DFT results

Compound; System; Theory; Remark; min. Ti-Si bond distance [Å]; Maximum Ti–Si bond length [Å]; Distance from surface Ti to the bonded Cl atom of the adsorbate [Å]
bare, unpassivated (001) surface of the C54 polymorph of TiSi2; "surface Ti atom (bonded to 8 Si, and to Cl of the adsorbate; 0.1 Å above the adsorbate-free surface's top heavy atom; one of 2 alike) beside reacted MoOCl4 (split into Cl2Mo (on Si and Ti), O (on Si and Ti) and 2 × Cl (on Ti)), at a coverage of 0.64/nm²"; r2SCAN+rVV10; "the thin slab distorts; the surface is metastable, as it has a lower form; other products may be lower"; 2.58; 2.92; 2.26